Simulation summary

formula & space group & case & observed & theory & result \\
\hline
orthorhombic KHSe & Ama2, No. 40 & - & KHSe (R-3m): formation enthalpy -35.9 kcal/mol (298 K) & DFT-PBEsol & E_form -0.6 eV/atom \\
triclinic Zr2TaNb5Se12 & P1, No. 1 & - & - & DFT-PBEsol & bulk modulus K 54 GPa \\
cubic MgLu3O & Pm-3m, No. 221 & +3% biaxial strain in the (111) plane & - & DFT-r2SCAN & min. optical phonon freq. at Γ (imag. as negative) 95.63 cm-1 \\
tetragonal Al4SbAsBi2 & I-4, No. 82 & - & - & DFT-r2SCAN & hole effective mass (harmonic mean over directions) 0.158 m_e \\